Computed values

hafnium dioxide (space group Pca2_1, No. 29), N-Sc pair (N_O–Sc_Hf), most stable geometry for each charge state / r2SCAN (remark: not checked against measurements) / ΔV_rel (q = +3, EF = EV) 7.1 Å^3 / Ω_rel for q = +3 with EF at the conduction-band minimum 12.4 Å^3
theta-aluminium oxide, Ga-Si pair (Ga_Al–Si_Al), most stable geometry for each charge state / DD-r2SCAN (remark: not checked against measurements) / ΔV_rel (q = -1, EF = EV) 6.1 Å^3 / Ω_rel for q = -1 with EF at the conduction-band minimum -1.2 Å^3 / linear strain dependence of the formation energy under in-plane biaxial tension on (001), defect charge -1, Fermi level pinned at the valence band edge -63 meV/% / first derivative of the defect formation energy with respect to tensile strain, [100] uniaxial stress, q = -1, Fermi level pinned at the top of the valence band -92 meV/%